At the r²SCAN level, rhombohedral silicon oxide phosphate [R-3, No. 148] shows a Si-projected mean phonon frequency of 548 cm⁻¹, a P-projected mean phonon frequency of 674 cm⁻¹ and an O-projected mean phonon frequency of 573 cm⁻¹.